Computed values

We ran r²SCAN + spin-orbit coupling on valence-band holes in orthorhombic FeS₂ (remark: The undoped crystal's own electrons and holes change the coefficient by 10 μV/K or more up to 10¹⁸ per cm³ at 900 K, and the second set's often at heavier doping and lower temperature too. Those values hang on the gap, and on giving electrons and holes the same relaxation time. r2SCAN usually makes a gap too narrow. HSE06 gives these bands a gap of 2.24 eV) and found that its Seebeck coefficient at 900 K (doping 1e+18 per cm³) is 685 μV/K, its Seebeck coefficient at 900 K (doping 1e+19 per cm³) is 647 μV/K, its Seebeck coefficient at 900 K (doping 1e+20 per cm³) is 451 μV/K and its Seebeck coefficient at 900 K (doping 1e+21 per cm³) is 262 μV/K. We ran r²SCAN + spin-orbit coupling on valence-band holes in VSbO₅ in C2/c, No. 15 and found that its Seebeck coefficient at 900 K (doping 1e+18 per cm³) is 810 μV/K, its Seebeck coefficient at 900 K (doping 1e+19 per cm³) is 611 μV/K, its Seebeck coefficient at 900 K (doping 1e+20 per cm³) is 413 μV/K and its Seebeck coefficient at 900 K (doping 1e+21 per cm³) is 213 μV/K. When valence-band holes in liberite (BeLi₂SiO₄) is calculated with r²SCAN + spin-orbit coupling, the Seebeck coefficient at 900 K (doping 1e+18 per cm³) is 848 μV/K, the Seebeck coefficient at 900 K (doping 1e+19 per cm³) is 650 μV/K, the Seebeck coefficient at 900 K (doping 1e+20 per cm³) is 452 μV/K and the Seebeck coefficient at 900 K (doping 1e+21 per cm³) is 257 μV/K. When electrons in CsAgBr2 in Cmcm is calculated with r²SCAN + spin-orbit coupling, the Seebeck coefficient at 900 K (doping 1e+18 per cm³) is -498 μV/K, the Seebeck coefficient at 900 K (doping 1e+19 per cm³) is -302 μV/K and the Seebeck coefficient at 900 K (doping 1e+20 per cm³) is -128 μV/K.